DFT results

formula; space group; system; functional; remark; average inverse relaxation time for phonon-defect scattering at 2 THz (mass term only) [ns⁻¹]; average inverse relaxation time for phonon-defect scattering at 3 THz (mass term only) [ns⁻¹]; average inverse relaxation time for phonon-defect scattering at 4 THz (mass term only) [ns⁻¹]; average inverse relaxation time for phonon-defect scattering at 6 THz (mass term only) [ns⁻¹]; average inverse relaxation time for phonon-defect scattering at 8 THz (mass term only) [ns⁻¹]; average inverse relaxation time for phonon-defect scattering at 12 THz (mass term only) [ns⁻¹]
4H-SiC; P63mc; Se on C's site, 4H polytype, hexagonal (h) C site, neutral, 1e20 defects/cm³; r2SCAN + T-matrix and Boltzmann transport; this method missed its lab check; 0.47; 3.1; 15; 250; 110; 65